Computed values

We ran optB88-vdW on the (100) surface of ZrNbGa (space group P4/nmm) (7.6 Å film) and found that its work function is 3.91 eV.
We ran r2SCAN on a film, in (001) orientation, of AlNi4 (about 7 Å thick, with In for the outermost Al) (remark: doubtful: the cells may be in different spin or electronic states, so their differences needn't come from the stated change) and found that its work function is 4.67 eV.
When the tetragonal Zn3LaSi(100) surface (space group #107) (8.3 Å film) is calculated with r2SCAN, the work function is 3.70 eV.
We ran r2SCAN on a film, in (100) orientation, of La3B2N4 (about 7 Å thick, with Y for the outermost La) and found that its work function is 3.17 eV.
When the (11-20) surface of Hf2CSb (space group P63/mmc) (6.8 Å film) is calculated with PBEsol, the work function is 3.95 eV.
We ran HSE06 on the orthorhombic CrWO4(010) surface (space group #65) (13.4 Å film) (remark: not the ground state) and found that its work function is 4.67 eV.
When the monoclinic AlCoLa(010) surface (space group #12) (8.9 Å film) is calculated with r2SCAN, the work function is 3.47 eV.
When the (100) surface of Ir2Co (space group C2/m) (9.3 Å film) is calculated with LDA, the work function is 5.54 eV.
We ran HISS on the hexagonal Al6CoGe2(10-10) surface (space group #189) (17.2 Å film) and found that its work function is 3.95 eV.
We ran r2SCAN on a (10-11) film of Ni2AuIn4 (about 7 Å thick (on the ordered crystal's own axes), with Bi for the outermost In) and found that its work function is 4.23 eV.
We ran BEEF-vdW on the hexagonal Al2Ti(10-10) surface (space group #194) (13.2 Å film) and found that its work function is 4.25 eV.
When a freestanding sheet of MoTaS2Te2 is calculated with r2SCAN (remark: doubtful), the work function is 4.96 eV.
When the (311) surface of NiSi2 (space group Fm-3m) (14.6 Å film) is calculated with PBEsol, the work function is 4.94 eV. Experimentally, NiSi2 (Fm-3m) has a work function of 5.03 eV.
We ran r2SCAN+D3(BJ) on the (010) surface of Y6Rh5Pd (space group Cmmm) (21.5 Å film) and found that its work function is 3.51 eV.
When the trigonal LaMg2As2(11-20) surface (space group #164) (10.9 Å film) is calculated with MS0, the work function is 2.86 eV.
When the tetragonal CoZrGe(001) surface (space group #129) (12.8 Å film) is calculated with vdW-DF2, the work function is 3.57 eV.
When a neutral S vacancy (VS) in a sheet of Pt2STe3 (36-atom cell) is calculated with PBEsol, the work function is 4.54 eV.
When the tetragonal Ni5Pt2Fe3(110) surface (space group #123) (3.7 Å film) is calculated with r2SCAN, the work function is 4.89 eV.
We ran PBEsol+SOC on the B1 PuSb(110) surface (10.9 Å film) and found that its work function is 3.61 eV.
We ran PBEsol on a film, in (11-20) orientation, of YMg2As2 (about 11 Å thick (on the ordered crystal's own axes), with Al for the outermost Mg) and found that its work function is 4.09 eV.
When the cubic Rh6Ca2B(111) surface (space group #225) (9.3 Å film) is calculated with r2SCAN+rVV10, the work function is 3.98 eV.
We ran r2SCAN+D3(BJ) on the orthorhombic ZrCuNaTe3(100) surface (space group #62) (7.4 Å film) and found that its work function is 3.55 eV.
We ran mBEEF on the monoclinic Sn2GaIn6(001) surface (space group #12) (10.1 Å film) (remark: doubtful) and found that its work function is 3.96 eV.
When the monoclinic Sn3RhCa3(001) surface (space group #12) (14.2 Å film) is calculated with rVV10, the work function is 3.77 eV.